First-principles data

compound  symmetry  system  method  remark  vacuum work function [eV]  measured
PbSi3C3Sn  -  substitutional P impurity at the C site (P_C) (site 1 of 3) in a sheet, P doping level: 16.7%  PW91  doubtful  4.09  -
HfMoN2  P-6m2  (11-20) surface, 3.6 Å film  DFT (r2SCAN)  -  3.09  -
BaMnGe(1 0 0) surface  P4/nmm  d_slab = 5.9 Å  DFT-LDA  doubtful: this method may have relaxed the cell to another structure than the given one  2.55  -
LaBi  -  (001)-oriented slab, ca. 10 Å thick  hybrid DFT (HSE06)  doubtful: this k-mesh is coarse for a metal  3.66  -
Sc2In3AlN6  -  (010)-oriented slab, roughly 10 angstroms thick, using the ordered phase's crystallographic axes, outermost nitrogen atoms replaced by antimony  rSCAN  -  4.91  -
SiC(10-10) surface  P6_3/mmc  d_slab = 12.5 Å  PBE+D3(BJ)  -  5.91  SiC (phase not stated): work function 3.5 eV (apparent (Richardson) work function, thermionic emission)
VN  P63mc  (11-20) surface, 4.5 Å film  DFT (PBEsol)  -  3.85  VN (Fm-3m): work function 3.56 eV
SnCuO2  P4mm  free-standing 2D crystal, 2-layer  PBE+D3(BJ)  doubtful: the k-mesh, or the interpolation on it, may be too coarse  5.12  -
Ni2ZnCu  Fm-3m  (110) surface, 4.0 Å film  DFT-LDA  -  5.06  -
CsCl-type CoSi(1 1 0) surface  -  d_slab = 9.7 Å  DFT (PBEsol)  -  4.91  CoSi (P213): work function 4.87 eV (polycrystal)
RhCo(1 0 0) surface  Pmmn  d_slab = 6.5 Å  DFT (r2SCAN)  doubtful  4.41  -
Sn2Si3C4Ge(11-20) surface  P3m1  d_slab = 6.9 Å  DFT-LDA  -  4.57  -
Ta2C(0 0 1) surface  Fd-3m  d_slab = 4.4 Å  optB88-vdW  -  4.27  -
TiSiGe(1 1 0) surface  F222  d_slab = 4.2 Å  DFT (PBEsol)  doubtful  3.92  -
Pt3NiSi4  P21/m  (010) surface, 3.5 Å film  DFT (PBEsol)  -  4.78  -
TiMoN2  P-3m1  (10-10) surface, 9.8 Å film  DFT-LDA  -  4.50  -
Hf4TiC5(1 0 0) surface  C2/m  d_slab = 9.3 Å  DFT (PBEsol)  -  3.82  -
CuAl3  C2/m  (010) surface, 9.8 Å film  DFT (r2SCAN)  -  4.18  -
SnCu  -  (10-10)-oriented slab, roughly 7 Å in thickness, outermost Sn sites occupied by Au  RPBE  -  4.59  -
CoFe  -  (100)-oriented slab, ca. 8 Å thick  DFT-LDA  -  4.14  -
In(10-10) surface  P6_3/mmc  d_slab = 5.8 Å  DFT (PBEsol)  -  4.08  In (tetragonal, I4/mmm): work function 4.12 eV
ScTaPt2(0 1 0) surface  Amm2  d_slab = 4.4 Å  DFT (PBEsol)  -  4.17  -
BaAl4  -  (100) film, about 9 Å thick  DFT (PBE)  -  3.47  -
C40 TaSi2(0001) surface  -  d_slab = 10.9 Å  vdW-DF-cx  -  4.32  TaSi2 (P6222): work function 4.71 eV (298 K)